With r²SCAN, we obtain for a Pt atom occupying a Cu lattice site in Cu2CdGeTe4 (#121) (1 out of 8) a lattice parameter along the a axis of 6.165 Å, a c-axis lattice parameter of 12.12 Å, a mean distance between the dopant and its 4 nearest neighbours of 2.604 Å and a per-atom volume change ΔV/V0 of 0.472 %.